Simulation summary

Calculations on a V_Sb^0 center in chalcopyrite Ga2SbAs (Sb-rich limit) with r²SCAN+rVV10 yield a formation energy of the unrelaxed defect of 3.99 eV.
With DFT-r2SCAN, we obtain for the (102) surface of CdBeO2 (I-42d) (ending in O over Cd2Be2O2) an E_surf of 1.11 J/m².
With DFT-HSE06, we obtain for the (S_C–S_C) defect complex in cubic diamond (C) a pair binding energy (S_C^1+ + S_C^1+ ⇌ (S_C–S_C)^2+, energy cost of separating the pair) of 0.21 eV, a pair binding energy (S_C^0 + S_C^1+ ⇌ (S_C–S_C)^1+, energy cost of separating the pair) of 1.09 eV, a pair binding energy (S_C^0 + S_C^0 ⇌ (S_C–S_C)^0, energy cost of separating the pair) of 1.64 eV, a pair binding energy (S_C^1- + S_C^0 ⇌ (S_C–S_C)^1-, energy cost of separating the pair) of 2.88 eV and a pair binding energy (S_C^1- + S_C^1- ⇌ (S_C–S_C)^2-, energy cost of separating the pair) of 3.12 eV.
With DFT-HSE06, we obtain for Zr on Dy's site in KDyS2 (R-3m) (remark: further charges may be stable; 4f levels left out) a trap level Et − Ev (1+/0) of 2.70 eV and a trap depth Ec − Et (1+/0) of 0.52 eV.
With DFT-HSE06, we obtain for the tetragonal MgF2(110) surface (F-terminated, with Mg2F2 beneath, from the bulk band edges) an IP of 11.42 eV.
Calculations on a V_P center in CuGePS (R3m, No. 160) (under the most favorable growth conditions for the defect) with r²SCAN with HSE06 band edges (remark: further charges may be stable) yield a formation energy in the -3 charge state with the Fermi level at the valence band maximum of 3.19 eV.
Calculations on the (Si_Hf–Y_Hf) defect complex in monoclinic HfO2 (P21/c, No. 14) with DFT-HSE06 (remark: some electrons of Si_Hf–Y_Hf(-2) may be the host's own) yield a pair binding energy (Si_Hf^1- + Y_Hf^1- ⇌ (Si_Hf–Y_Hf)^2-, energy cost of separating the pair) of 0.08 eV.
With DFT-r2SCAN, we obtain for the Y6GaAl2(011) surface (Immm, No. 71) (YAl-terminated, with 2 Y beneath) a workfunction of 3.57 eV.
Calculations on a S_Zn center in Sr2ZnS3 (Pnma, No. 62) with r²SCAN with HSE06 band edges (remark: further charges may be stable) yield a trap level Et − Ev (2+/0) of 0.70 eV, a trap depth Ec − Et (2+/0) of 2.67 eV, a trap level Et − Ev (1-/2-) of 1.73 eV and a trap depth Ec − Et (1-/2-) of 1.65 eV.
With DFT-r2SCAN, we obtain for the Y4CrOS6(110) surface (Pmn21, No. 31) (terminated by half a layer of Cr, with 2 S beneath, from the bulk band edges) an IP of 4.41 eV.
Calculations on Ca on Y's site next to N on O's site in cubic Y2O3 (Ia-3) with DFT-r2SCAN (remark: the host may rearrange around Ca_Y–N_O(+5); Ca_Y–N_O(+5) may not be converged) yield a trap level Et − Ev (5+/3+) of -0.58 eV.
With DFT-HSE06, we obtain for the Ba3ZnON2(001) surface (P4/mmm, No. 123) (Ba-terminated, with N beneath, from the bulk band edges) (remark: The ionisation energy lies outside the usual range, so it may be wrong) an IP of 1.40 eV.